First-principles data

DFT (r2SCAN) run on P-site-doped InP (F-43m) with 6.1×10²⁰ Si atoms per cm³ (3.12% of that sublattice), ordered neutral dopants, lattice constants fixed at pristine r2SCAN+rVV10 values (remark: not checked against measurements) finished: ⟨Δa/a⟩ expected on full cell relaxation = 0.078 %, linear lattice strain per unit dopant concentration = 1.27 Å³, theoretical shift in band-gap energy when only the dopants' lattice strain is included = -0.014 eV
rev-vdW-DF2 run on elementary step AlH2(CH3)* → AlH2* + CH3* on Al3Sc(111) with mixed Al/Sc termination (remark: this method puts whole depositions too far uphill) finished: surface reaction energy ΔE, each adsorbate in its own cell = 0.19 eV